DFT results

Cs₂Li₄Br₃Cl₃ (space group I222) / HISS+SOC (remark: doubtful) / hole mass (harmonic mean over directions): 2.022 m_e